First-principles data

- InPt3 (C2/m, monoclinic), neutral N in an interstitial position, supercell size: 32 atoms, chemical potential limit: Pt-rich: AM05 (remark: doubtful: it includes the strain energy of another functional's geometry) formation energy 2.39 eV
- GePt2Si2 (P2_1/m, monoclinic), (010)-oriented surface, d_slab = 7.2 Å: DFT-HSE06 density of states within about 0.2 eV of the Fermi level 0.419 states/eV per atom
- CoTi, (001) film, roughly 8 Å in thickness, outermost Co sites occupied by Ni: DFT-PBEsol work function 4.24 eV
- GaIn5P2Sb4 (Pmm2, orthorhombic), neutral Ga-on-P antisite (next to 2 Ga and 2 In), vs. pure elements, 24 atoms/cell: DFT-PBEsol formation energy 1.02 eV